* intact Al-O bond near the interface of a-Al$_2$O$_3$ on SnO(001), 0.4 Å into the amorphous Al2O3 from interface 1, total charge 0, reaction: Al-O + H2O → Al-OH + H-O: HSE06+D3(BJ) (remark: one path at one site in one model; may include a change elsewhere in the stack; not checked against measurements) initial-state energy relative to the isolated neutral site and gas-phase H$_2$O 0.79 eV, E$_{TS}$ relative to neutral site + H$_2$O(g) 1.06 eV, relative energy of the final state (zero: separated neutral site and H$_2$O gas molecule) -0.38 eV